First-principles data

Within r²SCAN on r²SCAN+rVV10 geometries, a vacuum-separated HfO₂ (010) slab containing 6 cation layers and constructed from the monoclinic structure (space group P21/c) (H₂O adsorbed on both faces, 4 per 26 Å² on each) (remark: not checked against measurements) is found to have an E − E_ref (ref.: bulk monoclinic P21/c with isolated H₂O at 0 K) of -278.0 meV per cation.
Within HSE06 ΔSCF, a Hf atom (bonded to 5 O at 1.93 to 2.08 Å; 3.4 Å into the amorphous HfO2 from the interface) in a stack of a-La₂O₃/a-HfO₂ stack (remark: atoms' shifts narrowly missed their lab check; one small model of the interface; the frozen core made Hf's shifts 21% too large in test molecules) is found to have an EB − ⟨EB⟩ for Hf 4f (average taken inside the amorphous HfO₂) of -0.35 eV.
An O atom (bonded to 2 Ga and 1 Zn; 1.91 Å from the defect) at an O vacancy (charge +2; the missing O was bonded to 1 In, 1 Ga and 2 Zn; nearest metals In at 2.4 Å, Zn at 2.4 Å, Ga at 2.6 Å, Zn at 3.0 Å and Zn at 3.2 Å) in amorphous InGaZnO4 (cooled at 270 K/ps) was studied in r2SCAN meta-GGA (remark: such values missed their lab check; a learned potential made the glass), where its electric quadrupole coupling constant C_Q of the O-17 nucleus equals 4.14 MHz and its electric-field-gradient (EFG) asymmetry η equals 0.20.
Within r²SCAN+rVV10, the etch step (*O)(*Si)(*SiH)SiF + HF(g) + H2O(g) → (*O)(*Si)SiF2 + *SiH2 + H2O(g) (HF breaking the Si-Si dimer bond, with H2O as the proton's relay; O inserted in one of its back bonds) on Si(100)-(2×1) passivated with one H per dimer atom (two per dimer) (A = 1.18 nm² per surface cell) is found to have a silicon-fluorine distance in the transition-state geometry, for the bond that forms of 1.70 Å, an oxygen-hydrogen distance in the transition-state geometry, for the bond that forms of 1.03 Å, a silicon-hydrogen distance in the transition-state geometry, for the bond that forms of 2.29 Å, a F-H separation at the saddle point (bond broken in the reaction) of 1.46 Å, an O-H separation at the saddle point (bond broken in the reaction) of 1.04 Å and a Si–Si distance at the saddle point, bond broken by the reaction of 2.88 Å.
Within B2GP-PLYP-D3(BJ)//ωB97X-D3(BJ), dissociative electron capture by gaseous MoOS₂ to give MoOS⁻ and atomic sulfur (remark: not checked against measurements) is found to have a thermodynamic threshold (T = 0 K) of 2.41 eV.
Within PBEsol on r²SCAN+rVV10 geometries, a shorted capacitor of wurtzite Al0.67Sc0.33N (0001) between Pt(111) electrodes (8 cation planes thick, ordered alloy with zigzag chains of the rarer cation, fcc Pt strained to fit the film, abrupt single-domain model, with 1/3 H added for each outermost cation at its top interface, polarized away from the top interface) (remark: not checked against measurements) is found to have an electric field across the film thickness (negative when opposing the polarisation) of 0.8 MV/cm.
Within r2SCAN meta-GGA, Cu substituting for Si at the 90° Si-core basal Shockley partial in silicon carbide (SiC) (P6₃mc) (4H polytype, Burgers vector 1/3⟨1-100⟩, line along ⟨11-20⟩, glide plane (0001), core structure: glide set, with the double-period reconstruction, one defect per 12.3 Å of line) is found to have a nearest-neighbor distance of Cu at the dislocation core, charge state 0 of 1.9 Å, a Löwdin atomic charge of Cu at the dislocation core (defect charge state 0) of 0.98 e, a m_Hirshfeld(Cu) at the dislocation core, q = 0 of 0.28 μB, a lowest-energy site to core center distance (q = 0) of 0.6 Å and an excess Voronoi volume, in the undecorated dislocation core, of the lowest-energy site for defect charge 0 of 11.0 %.
Vacancy-mediated Mn diffusion in copper dialuminide (CuAl₂) (I4/mcm) (Al-site substitutional–vacancy pair, vacancy also on the Al site) was studied in PBEsol on r²SCAN geometries (remark: the same calculation in r2SCAN missed its lab check; an upper bound), where its Ea for diffusion at constant cv equals 0.62 eV.
Within r²SCAN-D4/SMD//B3LYP-D4, HF + GeH₂F(GeH₃) → GeH₂F₂ + GeH₄ (in water) (purely implicit solvation in pure water, undissociated molecules at 1 M) (remark: checked against only a few measurements; the continuum hydrates HF too weakly) is found to have a ΔG at 25 °C of -40.9 kJ/mol.
interstitial H in amorphous In-Ga oxide (In:Ga = 1:1) (180-atom sample no. 5, Fermi level at the conduction band minimum, against ½H2) was studied in r2SCAN meta-GGA (remark: a learned potential made the glass; the activation energy is too high, to judge by measurements), where its combined formation (lowest) and long-range migration energy, E_f + Eb, in the +1 charge state equals 0.10 eV.
CH₂C adsorbed on the Mo (110) facet was studied in optB88-vdW//rev-vdW-DF2 (remark: the same calculation in rev-vdW-DF2 missed its lab check; some starts fell apart, so it may be short-lived), where its E_form using CH₄ gas and H₂ gas as references equals 1.34 eV.
Within r2SCAN meta-GGA, the 11 non-hydroxyl O atoms (those within 4 Å of the defect) at interstitial H (charge -1; as a hydroxyl; nearest metals Zn at 2.3 Å, Zn at 2.4 Å, In at 2.5 Å, Zn at 2.8 Å and Zn at 3.1 Å) in amorphous In-Ga-Zn oxide (In:Ga:Zn = 1:1:2) (remark: not checked against measurements; a learned potential made the glass; metals trap two of the electrons, and in HSE06 such forms are almost never as stable as charge +1; without the cell's charged background, about 0.2 eV higher per unit of positive charge) is found to have an initial-state ⟨EB(defect) − EB(no defect)⟩ for the O 1s level of the same atoms of -0.17 eV.
Within rev-vdW-DF2, MeSO3H adsorbed on bare TiN(100) (adsorbed as the whole molecule, 0.86 per square nanometre) (remark: at best metastable, as a reacted form is lower in r2SCAN+rVV10) is found to have a minimum O-Ti distance between adsorbate O and surface Ti of 2.37 Å.
Within RPBE, interstitial B at the Σ7 (321)[-111] symmetric tilt grain boundary in CsCl-type RuAl (1.0 solute atoms per nm²) (remark: not checked against measurements) is found to have an E_seg at the most stable site vs. the same site type in bulk RuAl (negative if bound) of -1.31 eV.
An O atom (bonded to 4 Ga; 3.82 Å from the defect) at an O vacancy (charge 0; the missing O was bonded to 2 Ga; nearest metals Ga at 1.3 Å, Ga at 1.6 Å, Ga at 3.0 Å, Ga at 3.5 Å and Ga at 3.7 Å) in amorphous Ga₂O₃ (a-Ga₂O₃) was studied in r2SCAN meta-GGA (remark: such values missed their lab check; a learned potential made the glass; includes a lasting rearrangement of the glass), where its electric quadrupole coupling constant C_Q of the O-17 nucleus equals -3.38 MHz and its electric-field-gradient (EFG) asymmetry η equals 0.17.
Within transition-state theory on rev-vdW-DF2//r²SCAN+rVV10, tetrakis(ethylmethylamido)hafnium adsorbed on a-SiO₂ with an OH site density of 4.1 sites/nm² (slab cell with a surface area of 1.45 nm²) (remark: not checked against measurements; one patch of a glass that a learned potential made; the slab has a lower form) is found to have an activation energy for molecular desorption from the Arrhenius equation at 250 °C of 1.23 eV, a 150 °C rate constant for desorption as the intact molecule, as log10(k/s⁻¹) of 7.2, a 250 °C rate constant for desorption as the intact molecule, as log10(k/s⁻¹) of 10.0 and a 350 °C rate constant for desorption as the intact molecule, as log10(k/s⁻¹) of 11.9.